{"formula": "α-cristobalite SiO2(101) with 4.9 single silanols per nm²", "case": "band of the bend of OH bonded to Si (mixed with the Si-O stretch of OH bonded to Si; the lower in wavenumber of 2 such; one mode per cell) at the reacting site after the step O-H* + SiMe3(OMe) → O-SiMe2(OMe)* + CH4, 1.6 nm² cell", "xc": "r2SCAN+rVV10", "remark": "the product may have lower forms", "portion of the band attributable to the stated motion [%]": 57}
{"formula": "C-type Y2O3", "case": "Ni-for-Y substitution (Ni_Y), charge +1, on the Y site with 6 O at 2.28 Å, atom: O with 1 Ni at 1.99 Å and 3 Y at 2.33 to 2.36 Å, 2.0 Å from the defect", "xc": "HSE06 ΔSCF on r2SCAN geometries", "remark": "such values missed their lab check", "ΔEB(O 1s) relative to the perfect crystal [eV]": 0.23}
{"formula": "reaction Co(Me-amd)2* → Co(CH3NC(CH3)NCH2)(Me-amd)* + H* on Co/Si-terminated CoSi(100) precovered with 10.2 H per nm²", "case": "1.56 nm² cell, Me-amd: N,N'-dimethylacetamidinate", "xc": "RPBE//rev-vdW-DF2", "remark": "the barrier may be far too high, as the path may not begin at the reactant's lowest pose; any barrier to entering the layer is left out", "transition-state energy relative to the gas-phase reactant [eV]": 1.67}
{"formula": "pristine (110) face of RuAl", "case": "ordered monolayer of the alkyne C14H26 (R-C≡CH → RCC* + ½ H2, R = dodecyl)", "xc": "r2SCAN+rVV10 on rev-vdW-DF2 geometries", "remark": "not checked against measurements; r2SCAN+rVV10's magnetism here may be an artefact; a small difference, which magnifies errors", "ΔE per added molecule (3.19 → 3.99 molecules/nm², ΔE < 0 favorable) [eV]": -3.9, "ΔE per added molecule (3.99 → 5.32 molecules/nm², ΔE < 0 favorable) [eV]": -2.3}
{"formula": "hexagonal GeO2", "case": "pair made of a P-for-Ge substitution and an Al-for-Ge substitution (P_Ge–Al_Ge), charge +1, spin 1/2, about C1 symmetry, nucleus: O with 1 Al at 1.69 Å and 1 Ge at 1.72 Å, 2.73 Å from the atom with the most spin", "xc": "r2SCAN on HSE06 geometries", "remark": "HSE06, which gave the structure, may spread the hole too far", "¹⁷O quadrupole coupling constant [MHz]": -5.29, "net spin within the atom's Voronoi cell [electrons]": 0.098}
{"formula": "baddeleyite-type HfO2", "case": "pair made of Cu in an interstitial position and an In-for-Hf substitution (Cu_i–In_Hf), q = +2", "xc": "r²SCAN", "remark": "such values missed their lab check", "initial-state contribution to the O 1s XPS binding-energy shift from the pristine crystal, averaged over 2 atoms 1.6 Å from the defect centre [eV]": 1.65, "ΔEB(O 1s) w.r.t. perfect bulk (initial-state approx., 1 atom, 2.1 Å from defect center) [eV]": 0.34, "ΔEB(O 1s) w.r.t. perfect bulk (initial-state approx., 1 atom, 2.4 Å from defect center) [eV]": 0.22, "initial-state O 1s BE shift vs. pristine bulk (one atom at 2.7 Å from the defect center, lower-valued of 2 distinct environments there) [eV]": 0.28, "initial-state O 1s core-level binding energy shift relative to the pristine crystal for an atom 2.7 Å from the defect center (higher value of 2 inequivalent site types at that distance) [eV]": 1.82, "ΔEB(O 1s) w.r.t. perfect bulk (initial-state approx., 1 atom, 2.8 Å from defect center) [eV]": 1.78}
{"formula": "GeO2-on-germanium system with (111) substrate orientation", "case": "Ge atom (bonded to 3 Ge at 2.48 to 2.50 Å; 0.0 Å from the defect's centre; 0.5 Å into the Ge from the interface) at a Ge dangling bond (backed by three Ge) (charge -1; 0.5 Å into the Ge from the interface) in a stack", "xc": "HSE", "remark": "one small model of the interface", "Ge IAO charge (ground state) [e]": -0.07}
{"formula": "amorphous In-Ga-O with In:Ga = 1:2", "case": "Ga atom (bonded to 4 O; 3.51 Å from the defect) at an O vacancy with one H 2.3 Å away (charge -1; as H on metal; the missing O was bonded to 1 In and 3 Ga; the metals nearest to the vacant site are Ga at 1.6 Å, Ga at 1.7 Å, Ga at 2.3 Å, In at 2.7 Å and Ga at 3.3 Å)", "xc": "r²SCAN", "remark": "not checked against measurements; a learned potential made the glass; metals trap two of the electrons, and in HSE06 such forms are almost never as stable as charge +1; without the cell's charged background, about 0.2 eV higher per unit of positive charge; with the core hole its sign may differ", "Ga 1s binding energy shift in the initial-state approximation, relative to the Ga mean in the pristine film [eV]": -0.25, "ΔEB(Ga 1s, initial state) with respect to the same site in the defect-free cell [eV]": -0.17}
{"formula": "gaseous Ru(dmpd)2", "case": "name: bis(2,4-dimethylpentadienyl)ruthenium", "xc": "G0W0@ωB97X-D3(BJ)//ωB97X-D3(BJ)", "remark": "not checked against measurements", "BE of occupied level 13 (levels counted from the highest, degeneracies grouped) [eV]": 13.4, "BE of occupied level 14 (levels counted from the highest, degeneracies grouped) [eV]": 13.8, "BE of occupied level 15 (levels counted from the highest, degeneracies grouped) [eV]": 14.0, "BE of occupied level 16 (levels counted from the highest, degeneracies grouped) [eV]": 14.4, "BE of occupied level 17 (levels counted from the highest, degeneracies grouped) [eV]": 14.6, "BE of occupied level 18 (levels counted from the highest, degeneracies grouped) [eV]": 14.9}
{"formula": "hydrolysis of the Si–Br bond in Si(SiH3)3–Br (a cluster model of halogen-etched silicon) in aqueous solution", "case": "associative path, 1 extra explicit water, pure water", "xc": "ωB97M-V/SMD//B3LYP-D4", "remark": "this method missed its lab check; rough, as its top isn't a saddle", "largest free energy barrier at 25 °C measured from the reactants or any preceding minimum [kJ mol⁻¹]": 65.8, "decadic logarithm of the Eyring–Polanyi rate per bond in s⁻¹ at 25 °C in neat water": 1.3}
{"formula": "the reaction CH3C(CH3)N* → CH3C(CH2)N* + H* on Al/Cu-terminated η2-CuAl(001) (axes b < c < a)", "xc": "optB88-vdW//rev-vdW-DF2", "remark": "the same calculation in rev-vdW-DF2 missed its lab check", "activation energy (Ea) relative to the adsorbed reactant state [eV]": 1.05}
{"formula": "combined attack by HF(aq) and H3O⁺(aq) on the SiON model cluster Si(OH)3-OSi(NH2)3 with rupture of the Si–O bond", "case": "3 extra explicit H2O, [preassociated etchant] = 1 M, associative mechanism", "xc": "ωB97M-V/SMD//B3LYP-D4", "remark": "this method missed its lab check; the change with temperature is unreliable", "largest free energy barrier at 80 °C measured from the reactants or any preceding minimum [kJ mol⁻¹]": 29.7, "log10 of the Eyring rate constant per bond (s⁻¹) at 80 °C and 1 M preassociated etchant": 8.5}